## delta-GaSe (space group P63mc), orbitals: Ga Se
r2SCAN+rVV10 results
theoretical excess of a free layer's least direct gap over its band gap: 0.09 eV
depth of a free layer's highest filled level below the vacuum's: 6.07 eV
step in the vacuum level across a free layer: 0.00 eV
theoretical excess of a free layer's band gap over the crystal's: 1.11 eV
net moment of a free layer: 0 μB per nm²

## BiSe2 (space group C2/m), orbitals: Bi Se
r2SCAN+D3 results
theoretical excess of a free layer's least direct gap over its band gap: 0.18 eV
depth of a free layer's highest filled level below the vacuum's: 5.61 eV
step in the vacuum level across a free layer: 0.00 eV
theoretical excess of a free layer's band gap over the crystal's: 0.51 eV
net moment of a free layer: 0 μB per nm²